Simulation summary

Task: estimate the HSEsol result for Zn$_{2}$CdHg$_{4}$STe$_{6}$ in Cm, no. 8 (remark: doubtful: it includes the strain energy of another functional's geometry).
Answer: mixing enthalpy with respect to Cm Cd$_{3}$Hg$_{4}$STe$_{6}$ and Cm Zn$_{3}$Hg$_{4}$STe$_{6}$ 5.353 meV/atom